Computed values

When the (100) CaGeNi surface in P4/nmm (10.3 Å film) is calculated with PBEsol, the calculated band gap is 0.0 eV.
We ran HSE06 on the (110) AuI4K5 surface in I4/mmm (13.9 Å film) and found that its surface energy is 0.1 J/m².
We ran r2SCAN on a neutral vacancy on the Te sublattice (VTe) in Br4I2Rb2Te in I4/m (36-atom cell) and found that its mean outward shift of the defect site's first shell of neighbours is -0.427 Å and its largest shift of a host atom is 2.299 Å.
We ran LDA on BeCd2SeTe2 in I-4m2 and found that its calculated widest gap near the Fermi level is 0.795 eV and its calculated gap between filled and empty levels is 0.795 eV.